DFT results

crystal & system & method & remark & thermodynamic transition level ε(-3/-4) relative to the valence band maximum of amorphous HfO2 [eV] \\
\hline
substitutional Ti on an Hf site near the amorphous HfO2/amorphous SiO2 interface & at a depth of 0.4 Å in amorphous HfO2 from interface 2, 7-fold coordinated by O & HISS & one site in one model; the glass itself may hold the carrier; includes a wider rearrangement of the stack; not converged with the cell's size; the same calculation in HSE06 missed its lab check & 5.76 \\